AlRh4Y2Ge3 (P-4m2)
functional: DFT-r2SCAN
unit-cell edge length a: 4.120 Å
unit-cell edge length c: 10.30 Å

cubic trihafnium tetranitride, Hf-site Mn, 1 in every 12 substituted
functional: DFT-r2SCAN
unit-cell edge length a: 6.705 Å
average of the 8 shortest interatomic distances from the doping site: 2.331 Å
ΔV_atom/V_atom: -0.102 %

MoWTa2Se8 (P1), Se-site Sb (site 7 of 8), 1 in every 16 substituted
functional: r2SCAN+rVV10
unit-cell edge length a: 3.357 Å
unit-cell parameter b: 5.843 Å
unit-cell edge length c: 13.63 Å
average of the 3 shortest interatomic distances from the doping site: 2.844 Å
ΔV_atom/V_atom: 0.756 %

two-layer pseudowollastonite (CaSiO3) (C2/c), Ga substituting for Si (site 1 of 2), 1 in 6
functional: DFT-r2SCAN
unit-cell edge length a: 11.90 Å
unit-cell parameter b: 6.876 Å
unit-cell edge length c: 10.56 Å
average of the 4 shortest interatomic distances from the doping site: 1.823 Å
ΔV_atom/V_atom: 1.629 %

Mn2TaGe (P4/mmm)
functional: DFT-PBEsol
unit-cell edge length a: 4.086 Å
unit-cell edge length c: 3.069 Å

AlGaMnO4 (Cmcm)
functional: DFT-r2SCAN
remark: not the ground state
unit-cell edge length a: 5.841 Å
unit-cell parameter b: 8.868 Å
unit-cell edge length c: 6.063 Å

ZrBaSiO5 (C2/c), Ba-site K, 1 in every 4 substituted
functional: DFT-r2SCAN
unit-cell edge length a: 7.025 Å
unit-cell parameter b: 9.403 Å
unit-cell edge length c: 7.604 Å
average of the 7 shortest interatomic distances from the doping site: 2.730 Å
ΔV_atom/V_atom: -0.062 %

AgCsTeS3 (P21/c), S-site P (site 3 of 3), 1 in every 12 substituted
functional: DFT-r2SCAN
unit-cell edge length a: 7.829 Å
unit-cell parameter b: 11.06 Å
unit-cell edge length c: 8.859 Å
average of the 3 shortest interatomic distances from the doping site: 2.451 Å
ΔV_atom/V_atom: 0.719 %

Ga3Pt4Ba2Sb (C222), Ba-site La, 1 in every 6 substituted
functional: DFT-r2SCAN
unit-cell edge length a: 6.438 Å
unit-cell parameter b: 6.566 Å
unit-cell edge length c: 10.18 Å
average of the 18 shortest interatomic distances from the doping site: 3.469 Å
ΔV_atom/V_atom: -1.038 %

Zn6AuPd2 (P-62m)
functional: DFT-r2SCAN
unit-cell edge length a: 7.402 Å
unit-cell edge length c: 2.792 Å
density: 10.05 g cm⁻³
average nearest-neighbour interatomic distance: 2.629 Å
minimum interatomic distance: 2.568 Å

CoMn2Ge (F-43m), Co-site Bi, 1 in every 8 substituted
functional: DFT-r2SCAN
remark: doubtful: the run may have ended in a false, metastable or unconverged electronic or spin state
unit-cell edge length a: 6.045 Å
average of the 8 shortest interatomic distances from the doping site: 2.922 Å
ΔV_atom/V_atom: 4.992 %

AlInZn3Se6 (R3)
functional: DFT-HSE06
unit-cell edge length a: 6.980 Å
unit-cell edge length c: 19.66 Å

PtCo3Ti4 (C2/m)
functional: DFT-PBEsol
unit-cell edge length a: 7.259 Å
unit-cell parameter b: 4.302 Å
unit-cell edge length c: 7.084 Å
density: 8.762 g cm⁻³
average nearest-neighbour interatomic distance: 2.495 Å
average distance between Pt and its 14 nearest neighbours: 2.780 Å

sinoite (disilicon dinitride oxide), Si-site Ru, dopant: Ru, 6.25%
functional: DFT-HSE06
unit-cell edge length a: 8.992 Å
unit-cell parameter b: 5.516 Å
unit-cell edge length c: 4.873 Å
average of the 4 shortest interatomic distances from the doping site: 1.894 Å
ΔV_atom/V_atom: 1.652 %

MgCu2SiSe4 (Pmn21), C substituting for Si, 1 in 4
functional: DFT-HSE06
unit-cell edge length a: 7.918 Å
unit-cell parameter b: 6.753 Å
unit-cell edge length c: 6.472 Å
average of the 4 shortest interatomic distances from the doping site: 2.010 Å
ΔV_atom/V_atom: -3.017 %

WTa2Ge3Si3 (C2)
functional: DFT-r2SCAN
unit-cell edge length a: 4.810 Å
unit-cell parameter b: 8.417 Å
unit-cell edge length c: 6.611 Å
density: 10.52 g cm⁻³
average nearest-neighbour interatomic distance: 2.592 Å
angle between the a and c axes of the conventional cell: 90.03 °